Compound, System, Theory, Remark, Thermodynamically stable charge state across the entire band gap of Ge [e]
regular Ge-Ge bond with added H and F near the interface of GeO2 on Ge(001), 1.1 Å from interface 1 on the Ge side, HSE, one site in one model; shallow levels aren't counted, 0.00